PBEsol on HSE06 geometries predicts that Cr on Ga's site in InGaZnO4 (P2/m) (Ga and Zn ordered in rows, charge +2, spin 1/2, about Cs symmetry, nucleus: Cr with 5 O at 1.63 to 2.15 Å, part of the defect and with the most spin) (remark: transition-metal guests' couplings missed their lab check; the orbital term is left out, and may be large) has an isotropic ⁵³Cr hyperfine coupling constant of 24.3 MHz and a b(⁵³Cr) (hyperfine convention A∥ = a$_{iso}$ + 2b) of 24.6 MHz.

HSE06 gives Cr on Si's site in diamond cubic Si (Fd-3m) (charge -1, spin 3/2, about C3v symmetry, nucleus: Cr with 4 Si at 2.43 Å, part of the defect and with the most spin) (remark: transition-metal guests' couplings missed their lab check; the orbital term is left out, and may be large) an isotropic ⁵³Cr hyperfine coupling constant of 9.33 MHz and a b(⁵³Cr) (hyperfine convention A∥ = a$_{iso}$ + 2b) of -3.87 MHz.